First-principles data

When ordered In0.5Ga0.5Te0.5S0.5 (Pm, #6) (Pm chemical order, 0% hetero-pairs) is calculated with LDA (remark: doubtful: it includes the strain energy of another functional's geometry), the energy relative to the Pm order with 100% unlike pairs is 9.438 meV/atom.